DFT results

Compound & Space group & Case & Functional & Work function φ [eV] \\
\hline
FeCo6Ga3(010) & P21/m, No. 11 & 6.0 Å film & vdW-DF-cx & 4.75 \\
rhombohedral EuOF(0001) & - & 6.4 Å film & PBEsol+SOC & 5.42 \\
TiRh3 & - & slab cut parallel to the (111) plane, about 13 Å thick & DFT-HSE06 & 4.50 \\
ZrTiSi4(010) & P-1, No. 2 & 10.0 Å film & WC & 3.66 \\
VW2Si6(001) & C222, No. 21 & 19.3 Å film & optB88-vdW & 4.57 \\
CoPt4Ni(110) & P4/mmm, No. 123 & 3.8 Å film & AM05 & 5.35 \\
Sr4S3(10-11) & R-3m, No. 166 & 10.9 Å film & DFT-PBEsol & 3.40 \\
La2Fe2Al2C & C2/m & (010) surface, 8.4 Å film & DFT-r2SCAN & 3.60 \\
Sc2Zn & I4/mmm & (100) surface, 8.1 Å film & DFT (LDA) & 2.76 \\
half-Heusler MgPdSb(110) & - & 11.1 Å film & DFT-PBEsol & 4.38 \\
V4Pd(100) & Fmmm, No. 69 & 9.2 Å film & HSEsol & 3.86 \\
Ir5CoAl4 & - & slab cut parallel to the (110) plane, about 8 Å thick, with Ni for the outermost Co & DFT-r2SCAN & 5.05 \\